First-principles data

BiCaF$_6$ (#12) | r2SCAN+rVV10 | volume scaling exponent of the magnetic moment 0.12 | bulk modulus 24.9 GPa
ScCa$_2$F$_7$ (#14) | r2SCAN | bulk-to-shear modulus ratio 2.11 | longitudinal acoustic velocity 6.23 km s⁻¹ | transverse sound velocity 3.36 km s⁻¹ | average elastic wave velocity v$_m$ 3.75 km s⁻¹ | T$_D$ 487 K | minimum lattice thermal conductivity 1.4 W/m·K